| Crystal | Space group | Method | Result |
|---|---|---|---|
| RhGeSb | P2_1/c, No. 14 | DFT (r2SCAN) | formation energy -0.36 eV/atom |
| NbNiGe2 | P4/nmm | DFT (r2SCAN) | shear modulus 101 GPa; Young's modulus 251 GPa; Poisson ratio 0.24; density 8.31 g/cm³; hydrostatic bulk modulus 164 GPa; universal anisotropy index 0.26 |
| PdAs2 | C2/c, No. 15 | r2SCAN shifted to the HSE06 gap | refractive index at 589 nm (at 3° from a) 4.11; refractive index at 589 nm (along b) 4.36; refractive index at 589 nm (nearly perpendicular to the ab plane) 4.82 |
| CaV2F12 | P-1, No. 2 | r2SCAN+rVV10 | elastic constant (C11) 27.7 GPa; elastic constant (C12) 5.9 GPa; elastic constant (C13) 11.4 GPa; elastic constant (C22) 35.3 GPa; elastic constant (C23) 17.5 GPa; elastic constant (C33) 34.1 GPa |